Simulation summary

crystal; space group; case; theory; remark; result
Pt (platinum); Fm-3m, cubic; A-step kink (close-packed edge, square microfacet) on (111) terraces, unreconstructed, from the vicinal (9 7 13) surface with kinks 6.9 Å apart and terraces 9.3 Å wide; PBEsol; the same calculation in r2SCAN+rVV10 missed its lab check; "E_kink 208 meV; average thermal kink spacing estimated at 25 °C for non-interacting kinks 460 nm; average thermal kink spacing estimated at 200 °C for non-interacting kinks 23 nm; average thermal kink spacing estimated at 400 °C for non-interacting kinks 5.3 nm"
shorted metal-ferroelectric-metal structure of Pca2_1 HfO2(001) with W(110) as top and bottom electrodes; -; 8 cation planes thick, bcc W strained to fit the film, abrupt single-domain model, polarization counted from cubic fluorite, with 1 O removed for each outermost cation at its top interface, polarized away from the top interface; LDA on r2SCAN+rVV10 geometries; not checked against measurements; out-of-plane internal field E_int in the film (positive if parallel to the polarization) 3.5 MV/cm
free-standing slab model of the anatase (I41/amd) TiO2 (101) surface containing 6 cation layers; -; 2×1 cell, bare, doped with 2 Y for Ti and 1 O vacancy per 39 Å² cell, dopants in the middle layers; r2SCAN on r2SCAN+rVV10 geometries; not checked against measurements; "solution energy (taking up bixbyite Y2O3 and giving off rutile TiO2) 1.028 eV per Y; magnitude of the dopant-induced change in the vacuum potential step across the slab 0.18 eV"
the first transition state in the aqueous cleavage of the Al-P bond of Al(OH)2(H2O)-PH2 (a cluster model of AlP) by HBr; -; "3 further explicit waters, etchant at 1 mol/L, its parts already together, a path on which the metal first binds the new group; at this point: H transfer"; ωB97M-V/SMD//B3LYP-D4; -; "Wiberg bond index of the Al–P bond to the leaving group 0.69; net atomic charge of the aluminum centre from intrinsic atomic orbitals 1.42 e; IAO partial charge of the leaving phosphorus atom -0.12 e"